Calculated properties

formula; symmetry; system; theory; remark; result
HfZrO4; Pc; Sc on Hf's site next to Si on Hf's site, polar orthorhombic phase, Hf and Zr in alternate (001) planes, charge -1; DFT (r2SCAN); such values missed their lab check; "initial-state O 1s binding-energy shift from the perfect crystal (one atom 1.4 Å from the defect's centre) -0.04 eV; initial-state O 1s binding-energy shift from the perfect crystal (one atom 1.5 Å from the defect's centre) -0.79 eV; initial-state O 1s binding-energy shift from the perfect crystal (one atom 2.3 Å from the defect's centre) 0.39 eV; initial-state O 1s binding-energy shift from the perfect crystal (one atom 2.4 Å from the defect's centre) -0.28 eV; initial-state O 1s binding-energy shift from the perfect crystal (one atom 2.6 Å from the defect's centre) 0.40 eV; initial-state O 1s binding-energy shift from the perfect crystal (one atom 2.8 Å from the defect's centre) -0.22 eV"
monoclinic HfO2; No. 14; Mg_Hf–In_Hf, charge state -1; DFT (r2SCAN); such values missed their lab check; "initial-state O 1s binding-energy shift from the perfect crystal (one atom 3.0 Å from the defect's centre, the higher in value of 2 sorts there) 2.18 eV; initial-state O 1s binding-energy shift from the perfect crystal (one atom 3.1 Å from the defect's centre, the 3rd highest in value of 3 sorts there) -0.62 eV; initial-state O 1s binding-energy shift from the perfect crystal (one atom 3.1 Å from the defect's centre, the 2nd highest in value of 3 sorts there) -0.46 eV; initial-state O 1s binding-energy shift from the perfect crystal (one atom 3.1 Å from the defect's centre, the highest in value of 3 sorts there) 0.02 eV; initial-state O 1s binding-energy shift from the perfect crystal (one atom 3.8 Å from the defect's centre) -0.20 eV; initial-state O 1s binding-energy shift from the perfect crystal (one atom 3.9 Å from the defect's centre) -0.45 eV"
baddeleyite (ZrO2); -; Hf_Zr–F_O, charge state +1, at the O site coordinated by 3 Zr at 2.05–2.16 Å; DFT (r2SCAN); such values missed their lab check; "initial-state O 1s binding-energy shift from the perfect crystal (one atom 2.1 Å from the defect's centre) 0.20 eV; initial-state O 1s binding-energy shift from the perfect crystal (one atom 2.2 Å from the defect's centre) 0.18 eV; initial-state O 1s binding-energy shift from the perfect crystal (one atom 2.3 Å from the defect's centre) 0.19 eV; initial-state O 1s binding-energy shift from the perfect crystal (one atom 2.4 Å from the defect's centre) 0.17 eV; initial-state O 1s binding-energy shift from the perfect crystal (mean over 2 atoms 3.0 Å from the defect's centre) 0.28 eV; initial-state O 1s binding-energy shift from the perfect crystal (mean over 2 atoms 3.1 Å from the defect's centre) 0.19 eV"